[LDA] TiC metal gate on 2.1 nm of HfO2 over 0.5 nm of SiO2 with 2 tantalum atom(s) in the capping plane and with 3 oxygen-plane and 4 contact-plane sites vacant: threshold voltage (Vt) = 0.545 V, log₁₀ of the gate dielectric leakage = -5.42 A/cm², Qch/q = 2.51 10¹²/cm², metal gate EWF = 4.74 eV, work of separation per unit area = 11.3 J m-2
[r²SCAN] TiN electrode on 2.75-nm-thick HfO2 and 0.4-nm-thick SiO2 with 1 scandium atom(s) in the capping plane, 3 oxygen-plane and 4 contact-plane sites unoccupied, and 1 carbon atom(s) in the second plane: threshold voltage (Vt) = 0.263 V, log₁₀ of the gate dielectric leakage = -6.29 A/cm², Qch/q = 7.30 10¹²/cm², metal gate EWF = 4.47 eV